formula	space group	system	experiment	functional	result
cubic Ba1 O4 Sr3	Pm-3m, no. 221	+2% equibiaxial strain in (001)	-	HSE06 hybrid DFT	density 5.144 g/cm³; mean distance to the nearest neighbour 2.599 Å; shortest distance from Sr to its first shell of neighbours 2.599 Å; longest distance from Sr to its first shell of neighbours 2.684 Å; strain normal to the (001) plane -1.227 %
orthorhombic C3 Pb3 Si2	Fmm2, no. 42	-	-	r2SCAN meta-GGA	density 7.518 g/cm³; mean distance to the nearest neighbour 2.088 Å; lattice constant a 6.236 Å; lattice constant b 7.589 Å; lattice constant c 13.33 Å; mean distance from the Pb site to its 4 nearest neighbours 2.820 Å
Au4Sn3	I4/mmm	-	-	r2SCAN meta-GGA	density 12.18 g/cm³; mean distance to the nearest neighbour 2.916 Å; lattice constant a 3.623 Å; lattice constant c 23.78 Å; mean distance from the Sn site to its 10 nearest neighbours 3.195 Å
tetragonal In2 Mg1 N4 Si1	I-42m, no. 121	-	-	r2SCAN meta-GGA	density 5.423 g/cm³; mean distance to the nearest neighbour 1.905 Å; lattice constant a 4.787 Å; lattice constant c 9.035 Å; mean distance from the In site to its 4 nearest neighbours 2.144 Å
In2GaAl2N5	Imm2	-	-	r2SCAN meta-GGA	density 5.624 g/cm³; mean distance to the nearest neighbour 1.969 Å; lattice constant a 3.270 Å; lattice constant b 3.271 Å; lattice constant c 23.37 Å; mean distance from the N site to its 4 nearest neighbours 2.015 Å
rhombohedral Mg5 S2 Se1 Te2	R3m, no. 160	-	-	r2SCAN meta-GGA	density 3.134 g/cm³; mean distance to the nearest neighbour 2.564 Å; lattice constant a 4.272 Å; lattice constant c 52.28 Å; mean distance from the Mg site to its 4 nearest neighbours 2.622 Å
TiNiGa	I4mm	-	-	r2SCAN meta-GGA	density 7.205 g/cm³; mean distance to the nearest neighbour 2.521 Å; lattice constant a 2.897 Å; lattice constant c 9.680 Å; mean distance from the Ti site to its 14 nearest neighbours 2.803 Å
tetragonal Ga5 Hf1 Y2	I4mm, no. 107	-	-	DFT (PBEsol)	density 7.587 g/cm³; mean distance to the nearest neighbour 2.735 Å; lattice constant a 6.448 Å; lattice constant c 7.422 Å; mean distance from the Y site to its 14 nearest neighbours 3.165 Å
cubic Li3 Pd4 Sc1	Im-3m, no. 229	-	-	DFT (PBEsol)	density 7.277 g/cm³; mean distance to the nearest neighbour 2.631 Å; lattice constant a 6.076 Å; mean distance from Sc to its 8 nearest neighbours 2.631 Å; mean distance from Li to its 8 nearest neighbours 2.631 Å
tetragonal Au2 In3 Sb1	P-4m2, no. 115	-	-	r2SCAN meta-GGA	density 9.724 g/cm³; mean distance to the nearest neighbour 2.868 Å; lattice constant a 4.698 Å; lattice constant c 6.655 Å; mean distance from the Sb site to its 4 nearest neighbours 2.911 Å
In5Ga2Sb7	R3m	-	-	r2SCAN meta-GGA	density 5.558 g/cm³; mean distance to the nearest neighbour 2.764 Å; lattice constant a 4.553 Å; lattice constant c 78.17 Å; mean distance from the Sb site to its 4 nearest neighbours 2.790 Å
tetragonal Br1 Gd1 O1	P4/nmm, no. 129	-	a = 3.895, c = 8.116 Å	DFT (PBEsol)	density 6.719 g/cm³; mean distance to the nearest neighbour 2.304 Å; lattice constant a 4.395 Å; lattice constant c 6.478 Å; mean distance from the Br site to its 8 nearest neighbours 3.022 Å